DFT results

Compound	Symmetry	Functional	Mean interband ε2 from 800 to 2500 nm
rhombohedral Gd1 O2 Y1	R-3m	DFT (r2SCAN)	15
orthorhombic Ge1 Pd3 Sr1	Imma	DFT (r2SCAN)	20
Zr4Al2CN	P-3m1	DFT (r2SCAN)	25
rhombohedral Co1 Ir3	R-3m	DFT (r2SCAN)	82
hexagonal Au6 In1 Pd1	P-6m2	DFT (r2SCAN)	34
hexagonal N1 Si3 Ti5	P63/mcm	DFT (r2SCAN)	31
MgNi2P2	I4/mmm	DFT (r2SCAN)	16
orthorhombic In5 Nb1 Ru6	Cmmm	DFT (r2SCAN)	19
Y6AuTe5	C2/m	r²SCAN+rVV10	18
tetragonal La4 S5 Y1	I4/m	DFT (r2SCAN)	5.1
tetragonal Ag1 Cu4 La2 Sn3	P-4m2	DFT (r2SCAN)	31
monoclinic Ir1 Te2	C2	r²SCAN+rVV10	25
rhombohedral Ag6 Ga1 In1	R-3	DFT (r2SCAN)	55
orthorhombic Ir1 La1 Sb1	Pnma	DFT (r2SCAN)	23
tetragonal B2 Co1 Ir1 Y1	I-4m2	DFT (r2SCAN)	20
orthorhombic Mo1 P2 V1	Imm2	DFT (r2SCAN)	19